GGA-PBEsol run on VZrHf₅Sb₂ in Amm2 finished: E_form = -0.37 eV per atom